DFT results

With r2SCAN meta-GGA, we obtain for Re-doped Σ13 (510)[001] symmetric tilt grain boundary in bcc Mo (substituting for Mo 3.5 Å from the boundary plane, one solute atom per 0.76 nm²) (remark: this method missed its lab check) an energy of the segregated solute minus that of the solute on a substitutional site in bulk Mo of 0.03 eV.